r²SCAN predicts that BaPt10Y [Pmmm] has an E_f of -0.65 eV/atom.
r²SCAN predicts that Am2InNbO7 [Imma] has an E_f of -2.89 eV/atom.
r²SCAN predicts that NaPa(AsO4)2 [I-4m2] has an E_f of -2.20 eV/atom.
r2SCAN+rVV10 gives Cr2RhTe6 [P-31m] an E_f of -0.37 eV/atom.
r²SCAN predicts that HfRh4TiZn2 [P4/mmm] has an E_f of -0.87 eV/atom.
r2SCAN+U predicts that Cr3O5 [C2/c] has an E_f of -2.25 eV/atom.
r2SCAN+rVV10 predicts that AgCeRbSe3 [Cmcm] has an E_f of -1.43 eV/atom.
r2SCAN+U predicts that Ti2OF5 [P3221] has an E_f of -3.58 eV/atom.
r2SCAN+U gives V4OF11 [C2] an E_f of -3.11 eV/atom.
r²SCAN predicts that Mg2Pt3Al2 [R-3m] has an E_f of -1.00 eV/atom.
r²SCAN gives IrNiScSn [F-43m] an E_f of -0.61 eV/atom.
r²SCAN gives Ag2S5Sb2 [P-1] an E_f of -0.13 eV/atom.
r2SCAN+rVV10 gives I8In3K3Sr [R-3m] an E_f of -1.23 eV/atom.
r2SCAN+rVV10 predicts that Cs2InGaS4 [Fddd] has an E_f of -1.18 eV/atom.
r2SCAN+U predicts that Na4Fe2(PO4)3 [R-3c] has an E_f of -2.35 eV/atom.
r²SCAN gives Al2PdZr2 [P4/mbm] an E_f of -0.67 eV/atom.